Simulation summary

Within HSE, rhombohedral Ca2Pd3Ag [R-3m] is found to have a DOS within ~0.4 eV of EF of 0.312 states/eV per atom.
Nb substituting for Zr (next to 1 Al, 12 Ni and 3 Zr) in Zr3Ni8Al [Cm] (1 in 9) was studied in HSE, where its DOS within ~0.4 eV of EF equals 0.525 states/eV per atom.
A substitutional P impurity at the Se site (P_Se) in monoclinic Y4CuSeS2 [P2/m] (site fraction 1/4) was studied in HISS, where its DOS within ~0.4 eV of EF equals 0.421 states/eV per atom.
A neutral Mo vacancy (site 1 of 3) in Mo3VS5Se3 [Pm] (24-atom cell) was studied in r²SCAN+D3(BJ), where its DOS within ~0.4 eV of EF equals 0.428 states/eV per atom.
monoclinic Pd2SnTe3Se3 [Cm] was studied in HISS, where its DOS within ~0.4 eV of EF equals 0.347 states/eV per atom.
Within HSE, a substitutional Ti impurity at the W site (Ti_W) in delta-WC (site fraction 1/18) is found to have a DOS within ~0.4 eV of EF of 0.182 states/eV per atom.
Within LDA, hexagonal Ti6TaAlC4 [P-6m2] is found to have a DOS within ~0.4 eV of EF of 0.479 states/eV per atom.
tetragonal LaY4In5 [P4/mmm] was studied in r²SCAN+SOC, where its DOS within ~0.4 eV of EF equals 0.548 states/eV per atom.